Calculations on Si: silicon with 1 B added and 3 Si removed, in charge state −2, structure c0a109 with PBEsol yield an energy relative to the starting structure of 0.02 eV.